First-principles data

According to r2SCAN-D4//ωB97X-D3(BJ), the gas-phase dissociative ionization e⁻ + CH2=CMeCOOMe → CH3C(CH2)CO⁺ + OCH3 + 2 e⁻ (parent molecule: methyl methacrylate) has a thermochemical reaction threshold ΔE(0 K) of 10.74 eV.